First-principles data

reaction MoF6* + Al* → MoF5* + AlF* on the Mo(321) surface by harmonic transition-state theory on r2SCAN+rVV10//rev-vdW-DF2 (remark: the same calculation in rev-vdW-DF2 missed its lab check on barriers; only an estimate, as no saddle converged; a reactant or product has no intact minimum) => log10 of the backward rate constant in site⁻¹ s⁻¹ at 300 °C and unit coverages -11.2
the reaction SiH4* → SiH3* + H* on Si-terminated tetragonal MoSi2(112) precovered with 4.0 N(CH3)2 per nm², 1.24 nm² cell by harmonic transition-state theory on rev-vdW-DF2 (remark: this method missed its lab check on clean surfaces' barriers; an adsorbed state may be short-lived; the saddle has no imaginary mode on a rigid slab) => log10 of the backward rate constant in site⁻¹ s⁻¹ at 300 °C and unit coverages 1.0
dissociation of adsorbed Ru(PF3) into Ru* and PF3* on Ru(0001) by harmonic transition-state theory on rev-vdW-DF2 (remark: this method missed its lab check on barriers) => log10 of the backward rate constant in site⁻¹ s⁻¹ at 300 °C and unit coverages 8.6
the reaction Si2H6* → 2 SiH3* on Si-terminated C54-TiSi2(111) precovered with 3.7 N(CH3)2 per nm², 1.36 nm² cell by harmonic transition-state theory on RPBE//rev-vdW-DF2 (remark: the layer rearranges into a higher form than its reference, and a lower one may exist) => log10 of the backward rate constant in site⁻¹ s⁻¹ at 300 °C and unit coverages 7.4, log10 γ (reaction probability per gas-phase collision with the surface, no blocking by the layer, 300 °C) -20.7